First-principles data

Calculations on a two-dimensional crystal of 1T-CrTe2 (thickness 1 layer) with RPBE yield a magnetic moment per atom of 0.8 μ_B/atom. Calculations on a (001)-oriented film of MoNi (~11 Å thick ({001} of the parent tetragonal lattice), outermost Mo replaced by Mn) with r2SCAN yield a magnetic moment per atom of 1.2 μ_B/atom. With PBEsol, we obtain for MgFeO2 [R-3m] a magnetic moment per atom of 1.0 μ_B/atom. Calculations on SrMn2P2 [P-3m1] with PBEsol yield a magnetic moment per atom of 0.7 μ_B/atom. With LDA, we obtain for a (111)-oriented film of Ni (ca. 10 Å thick) a magnetic moment per atom of 0.6 μ_B/atom. Calculations on NiAs-type CrSb (11-20) [P6_3/mmc] (t_film = 6.0 Å) with LDA yield a magnetic moment per atom of 1.5 μ_B/atom. With PBE, we obtain for tetragonal FeNi3ZnAl3 (110) [P4mm] (t_film = 4.1 Å) a magnetic moment per atom of 0.3 μ_B/atom. With PBEsol, we obtain for a (001)-oriented film of IrCo (approximately 9 Å thick, {311} in cubic notation, with platinum replacing the outermost iridium) (remark: doubtful) a magnetic moment per atom of 1.0 μ_B/atom. Calculations on a two-dimensional crystal of monoclinic MnPS3 [C2/m] (thickness 1 layer) with rVV10 (remark: not the ground state) yield a magnetic moment per atom of 1.0 μ_B/atom. With LDA, we obtain for a two-dimensional crystal of ordered Hf0.5Ti0.5VO4 a magnetic moment per atom of 0.2 μ_B/atom. Calculations on a sheet of CdCl2-type CoCl2 [R-3m] (4 layers) with LDA yield a magnetic moment per atom of 1.0 μ_B/atom. Calculations on Al2MnCu [P4/mmm] with LDA yield a magnetic moment per atom of 0.6 μ_B/atom. With PW91, we obtain for cubic Co3Cu [Pm-3m] a magnetic moment per atom of 1.3 μ_B/atom. With PBE, we obtain for monoclinic Ba2SbVO6 [Pm] a magnetic moment per atom of 0.1 μ_B/atom. Calculations on LiFeF4 [Cmmm] with PBEsol (remark: not the ground state) yield a magnetic moment per atom of 0.8 μ_B/atom. With PBEsol, we obtain for cubic Pa4S7O [P-43m] a magnetic moment per atom of 0.3 μ_B/atom. Calculations on tetragonal VNbO4 (100) [P-42_1m] (t_film = 9.4 Å) with PBE yield a magnetic moment per atom of 0.3 μ_B/atom. With RPBE, we obtain for tetragonal CsTiI2Cl [P4/mmm] a magnetic moment per atom of 0.4 μ_B/atom. Calculations on tetragonal NiAg [P4/mmm] with PW91 yield a magnetic moment per atom of 0.2 μ_B/atom. With PBEsol, we obtain for rhombohedral PdNi (10-10) [R-3m] (t_film = 6.1 Å) a magnetic moment per atom of 0.6 μ_B/atom. Calculations on CuRu3 [Pm-3m] with PBEsol yield a magnetic moment per atom of 0.4 μ_B/atom. With PBEsol, we obtain for tetragonal SrFePdGe2 (100) [I-4m2] (t_film = 8.5 Å) a magnetic moment per atom of 0.4 μ_B/atom. With PBEsol, we obtain for monoclinic FeCo2Ni3 (100) [C2/m] (t_film = 8.0 Å) a magnetic moment per atom of 1.4 μ_B/atom. Calculations on the (11-20) surface of Co2PdNi [R-3m] (3.8 Å film) with PBEsol yield a magnetic moment per atom of 1.2 μ_B/atom.